With DFT-r2SCAN, we obtain for Ca4Ru [Pm-3m] (remark: without LO-TO splitting) a highest Γ-point phonon frequency of 201 cm-1.
With DFT-r2SCAN, we obtain for LiPF6 [Fm-3m] (remark: without LO-TO splitting) a highest Γ-point phonon frequency of 818 cm-1.